Calculated properties

crystal & case & method & remark & transition level above valence band of Si (0/-1) [eV] \\
\hline
interstitial H near the Si$_{3}$N$_{4}$/Si(001) interface & d = 1.5 Å from interface 2 into a-Si$_{3}$N$_{4}$, bonding: 1 N (q = +1), 1 Si (q = -1) & DFT (r2SCAN) & one site in one model; a metastable level in HSE06; the H stays a proton, with its electrons on the stack's own atoms; its depth differs with its charge; the same calculation in HSE06 missed its lab check & 0.50 \\